Simulation summary

YS2 (C2/m) was studied in DFT-HSE06, where its formation energy equals -1.94 eV per atom.

Within DFT-r2SCAN, wurtzite-stannite Cu2ZnGeS4 (Pmn21) is found to have a formation energy of -0.56 eV per atom.